| formula | space group | system | functional | result |
|---|---|---|---|---|
| BeMn2O8 | P-3m1 | - | optB86b-vdW+U | calculated minimum direct band gap 1.307 eV |
| LuScIn2N4 | I4/mmm | at 8 GPa | PET-OMAD-S (machine-learned potential) | lowest zone-center optical phonon frequency (negative if imaginary) 133.0 1/cm |